Simulation summary

crystal  space group  case  theory  result
Ni8Pt  I4/mmm  -  PBEsol+DMFT  largest paramagnetic-state d-shell local moment at long times 0.340 Bohr magnetons; max. d-shell μ_inst 1.048 Bohr magnetons; mass enhancement factor 2.202
W6V5Ta  Immm  (001) surface, 6.5 Å thick film  PBEsol+DMFT  largest paramagnetic-state d-shell local moment at long times 0.410 Bohr magnetons; max. d-shell μ_inst 1.928 Bohr magnetons; mass enhancement factor 1.213
orthorhombic SiS2  -  rhodium dopant on a silicon site, dopant: Rh, 6.25%  PBEsol+DMFT  largest paramagnetic-state d-shell local moment at long times 0.630 Bohr magnetons; max. d-shell μ_inst 1.339 Bohr magnetons
Mn6N  C2/m  neutral nitrogen vacancy, calculated in a cell of 28 atoms  PBEsol+DMFT  largest paramagnetic-state d-shell local moment at long times 0.648 Bohr magnetons; max. d-shell μ_inst 2.222 Bohr magnetons
Pd3Fe  I4/mmm  -  PBEsol+DMFT  largest paramagnetic-state d-shell local moment at long times 3.005 Bohr magnetons; max. d-shell μ_inst 3.107 Bohr magnetons
CrScMgS4  Imma  -  PBEsol+DMFT  largest paramagnetic-state d-shell local moment at long times 3.140 Bohr magnetons; max. d-shell μ_inst 3.340 Bohr magnetons
MoLa2MgO6  C2/m  -  PBEsol+DMFT  largest paramagnetic-state d-shell local moment at long times 1.729 Bohr magnetons; max. d-shell μ_inst 2.104 Bohr magnetons
CoMn2Ge  F-43m  -  PBEsol+DMFT  largest paramagnetic-state d-shell local moment at long times 3.326 Bohr magnetons; max. d-shell μ_inst 3.528 Bohr magnetons